Simulation summary

Task: estimate the phonons alone in r2SCAN, at 300 K result for ZrYB4 [P6/mmm] (spin-orbit: if heavy).
Answer: r2SCAN electron-phonon resistivity at 300 K, SOC-corrected where applicable 9.25 uOhm cm and electron MFP at 300 K (r²SCAN, incl. SOC correction if any) 15.4 nm

Task: estimate the a learned potential, harmonic, on a structure that the potential relaxed and DFT didn't result for TlCaF3 [Imma].
Answer: lowest Γ-point optical phonon frequency from a machine-learned potential (negative if imaginary) 18 1/cm, highest Γ-point phonon frequency without LO-TO splitting (machine-learning potential) 452 1/cm, MLIP-predicted frequency of the softest cell-doubling mode (negative for an unstable mode) -9 1/cm, MLIP minimum phonon frequency ω_min (negative if imaginary, otherwise 0) -15 1/cm and maximum phonon frequency (machine-learning potential) 484 1/cm

Task: estimate the r2SCAN result for GaAl6Sb7 [R3].
Answer: mass per unit volume 4.38 g/cm^3, E_hull (compound itself excluded from the hull) 1 meV atom⁻¹ and energy of cohesion 3.28 eV/atom

Q: What does r2SCAN+rVV10 give for Hg4As6O11 [C2/c]?
A: The formation energy per atom is -1.00 eV/atom.

Task: estimate the r2SCAN result for Sn2MgBaO6 [C2/m].
Answer: shear modulus G 44 GPa and Young's modulus E 112 GPa

In the lab, K2Te (Fm-3m) shows a cohesive energy of 2.52 eV per atom (heats of formation). In the lab, K2Te (fluorite, Fm-3m) shows a density of 2.52 g/cm³ (pycnometric).
Q: What does r2SCAN give for potassium telluride (K2Te) [P4_2/mnm]?
A: The mass per unit volume is 2.07 g/cm^3 and the energy of cohesion is 2.44 eV/atom.

Task: estimate the r2SCAN+U result for CrGeMoO6 [P42nm].
Answer: computed VBM–CBM gap 1.42 eV

Task: estimate the r2SCAN result for La3CuN3 [P4/mmm].
Answer: average volume per atom 17.8 Å³ per atom

Task: estimate the HSE06 result for Zn3Ga3N5 [P2/m].
Answer: average volume per atom 11.6 Å³ per atom

Q: What does r2SCAN with the coupling to phonons give for RuBe4Al [F-43m]?
A: The Sommerfeld constant γ from r2SCAN is 6.95 mJ/(mol K²).

Q: What does r2SCAN0 give for HgSiO3 [R-3]?
A: The computed lowest direct bandgap is 5.95 eV, the mass per unit volume is 5.50 g/cm^3 and the E_hull (compound itself excluded from the hull) is 74 meV atom⁻¹.

Task: estimate the r2SCAN result for Mn2AgLaSr3O9 [P321].
Answer: mass per unit volume 6.00 g/cm^3, E_hull (compound itself excluded from the hull) 31 meV atom⁻¹ and energy of cohesion 5.37 eV/atom